Computed values

At the harmonic transition-state theory on RPBE//rev-vdW-DF2 level, protonation of adsorbed acac by CH3OH* to form Hacac* and CH3O* on Mo(110) (Hacac: acetylacetone (enol), acac: acetylacetonate) shows a log10 of the reverse rate constant in s⁻¹ at 300 °C, per site at unit coverages of 9.4.
According to harmonic transition-state theory on RPBE//rev-vdW-DF2, the reaction SiH(CH3)3* → Si(CH3)3* + H* on Ru(0001) (remark: it probably has a faster way to split; the saddle is mainly another motion than the bond's breaking) has a log10 of the reverse rate constant in s⁻¹ at 300 °C, per site at unit coverages of 7.5 and a base-10 logarithm of the reactive sticking coefficient at 300 °C of -5.7.